optB88-vdW//rev-vdW-DF2 predicts that breakdown of CH<sub>3</sub>CH already adsorbed on molybdenum (110) into CH<sub>3</sub>* and CH* (remark: the same calculation in rev-vdW-DF2 missed its lab check) has a reaction barrier measured from the adsorbed reactant of 0.96 eV.
optB88-vdW//rev-vdW-DF2 gives breakdown of CHCO already adsorbed on ruthenium (10-11) into CH* and CO* (remark: the same calculation in rev-vdW-DF2 missed its lab check) a reaction barrier measured from the adsorbed reactant of 0.41 eV.